Computed values

Compound, Space group, Case, Functional, Volume [Å³ per atom]
Zr2N, I41/amd, +3% biaxial strain in the (001) plane, DFT-r2SCAN, 17
Pb₄S₂SeTe, "Cm, monoclinic", -, DFT-PBEsol, 34
Sc2RuPt, P4/mmm, -, DFT-PBEsol, 16
hydrogen fluoride (HF), "Cmc2₁, orthorhombic", 1 GPa, r²SCAN+D4, 8